Calculated properties

1. Ta4N5(001)/NaF(100) interface, fit 2: r2SCAN+rVV10 shortest nearest-neighbour distance across the interface 2.30 angstrom, interfacial dipole shift 2.56 eV
2. P63/mmc MoTe2(0001) on Fm-3m HfO2(111): r2SCAN+rVV10 work of separation 0.498 J/m2, shortest nearest-neighbour distance across the interface 3.43 angstrom, interfacial dipole shift -0.521 eV
3. Fm-3m CaS(100) on Fm-3m BaO(100): r2SCAN+rVV10 with HSE06 band edges valence band offset (CaS relative to BaO) 1.05 eV, conduction band offset (CaS relative to BaO) 1.22 eV
4. F-43m ZnS(110) on I-42d AgAlS2(110): r2SCAN+rVV10 with HSE06 band edges valence band offset (ZnS relative to AgAlS2) -0.440 eV, conduction band offset (ZnS relative to AgAlS2) -0.228 eV
5. P-3m1 MgO2H2(0001) on P42/mnm MgF2(110), fit 2: r2SCAN+rVV10 work of separation 0.238 J/m2, shortest nearest-neighbour distance across the interface 1.81 angstrom, interfacial dipole shift -0.488 eV
6. VS2–ML PtSe2 interface: r2SCAN+rVV10 unrelaxed work of adhesion 0.307 J/m2, interlayer spacing at the contact 3.24 angstrom, WF of the contact 5.68 eV, vacuum level (VL) shift due to the added sheet -0.343 eV
7. PbTiO3/CaSnO3 heterostructure, strained to TbScO3 (001): a dielectric-dependent hybrid + spin-orbit coupling valence band offset (PbTiO3 relative to CaSnO3) 1.88 eV, calculated band gap E_g of PbTiO3 2.45 eV, calculated band gap E_g of CaSnO3 5.01 eV
8. BaTe(100)/RbTmO2(10-14), fit 2: r2SCAN+rVV10 with HSE06 band edges (remark: 4f levels left out) valence band offset (BaTe relative to RbTmO2) 1.22 eV, conduction band offset (BaTe relative to RbTmO2) -1.85 eV
9. Hf3Ti5C4 (R3m): DFT-r2SCAN K_0 146 GPa
10. Au(100)/BaO(100): r2SCAN+rVV10 with HSE06 band edges (remark: this method failed a lab check: a barrier's change between two metals on one substrate) n-type Schottky barrier 2.19 eV, p-type Schottky barrier 1.04 eV
11. Zr5Si3O (P63/mcm): DFT-r2SCAN K_0 158 GPa
12. Nb2B3(010)/cubic ZnS(110) interface: r2SCAN+rVV10 (remark: this method failed a lab check: work of separation) work of separation 2.20 J/m2